crystal & system & theory & remark & stable charge state in the p-type limit (EF at the top of the 4H-SiC valence band) [e] & defect charge state with the Fermi level at the conduction band edge of 4H-SiC [e] \\
\hline
Si vacancy near the interface of nitrided SiO2 on 4H-SiC(11-20) & 4H-SiC side, 2.2 Å from interface no. 1 & HISS & one site in one model; shallow levels aren't counted; a nearby site is lower; a lower state of another sort isn't counted; the defect moves or rebonds away from this site; includes a wider rearrangement of the stack; a broken-symmetry spin state & 2 & -3 \\